Calculated properties

the gas-phase oxidative addition TaHCp2 + GeH4 → TaH2(GeH3)Cp2
functional: PW6B95-D3(BJ)//ωB97X-D3(BJ)
remark: the same calculation in ωB97M-V missed its lab check on activation energies; DFT didn't confirm the whole path; strong spin-orbit coupling is left out
enthalpy of the transition state at 298 K relative to the separated reactants for step 1 of 2 on the triplet pathway: 84.2 kJ/mol

metathesis reaction SnCl2 + SiF4 → SnClF + SiClF3 in the gas phase
functional: PW6B95-D3(BJ)//ωB97X-D3(BJ)
remark: not checked against measurements
TS enthalpy at 298 K relative to separated reactants (singlet pathway, step 2 of 2): 60.8 kJ/mol

metathesis reaction Co(CH2CHCH2)(CO)3 + Al(C2H5)3 → Co(C2H5)(CO)3 + Al(CH2CHCH2)(C2H5)2 in the gas phase
functional: r2SCAN-D4//ωB97X-D3(BJ)
remark: not checked against measurements; a lower saddle may exist
TS enthalpy at 298 K relative to separated reactants (singlet pathway, step 2 of 2): 53.0 kJ/mol

gas-phase ligand exchange MoH2(EtCp)2 + AlH3 → MoH3(EtCp) + AlH2(EtCp)
functional: r2SCAN-D4//ωB97X-D3(BJ)
remark: not checked against measurements
TS enthalpy at 298 K relative to separated reactants (singlet pathway, step 2 of 2): 0.8 kJ/mol

the gas-phase ligand exchange Ni(Me-amd)2 + AlH3 → NiH(Me-amd) + AlH2(Me-amd), Me-amd: N,N'-dimethylacetamidinate
functional: r2SCAN-D4//ωB97X-D3(BJ)
remark: not checked against measurements
enthalpy of the transition state at 298 K relative to the separated reactants for step 2 of 2 on the triplet pathway: -160.2 kJ/mol

the gas-phase ligand exchange Ta(N(CH3)2)5 + SiH2Cl2 → Ta(N(CH3)2)4Cl + SiH2ClN(CH3)2
functional: PW6B95-D3(BJ)//ωB97X-D3(BJ)
remark: not checked against measurements
TS enthalpy at 298 K relative to separated reactants (singlet pathway, step 1 of 2): 1.0 kJ/mol

gas-phase reaction Mo(CO)5 + SiH(OSiH3)3 → MoH(Si(OSiH3)3)(CO)5, second reactant: a molecular model of a hydride; surface modeled: silica
functional: ωB97M-V//ωB97X-D3(BJ)
remark: not checked against measurements; the saddle lies below the product; a lower saddle may exist; part of the path wasn't followed, so the barrier may be higher
enthalpy of the singlet transition state relative to the separated reactants at 298 K: -86.4 kJ/mol

formation of RuH2(O)(PF3)3 and N2 from RuH2(PF3)3 and N2O by gas-phase O-atom transfer
functional: r2SCAN-D4//ωB97X-D3(BJ)
remark: the same calculation in ωB97M-V missed its lab check on activation energies; a far lower saddle may exist
enthalpy of the transition state at 298 K relative to the separated reactants for step 2 of 2 on the triplet pathway: 117.7 kJ/mol

vapor-phase oxidative addition (OA) step Ru(CH2CHCH2)2 + N2H4 → Ru(CH2CHCH2)2(NH2)2
functional: r2SCAN-D4//ωB97X-D3(BJ)
remark: the same calculation in ωB97M-V missed its lab check on activation energies; spin-contaminated
TS enthalpy at 298 K relative to separated reactants (singlet pathway, step 2 of 2): -23.6 kJ/mol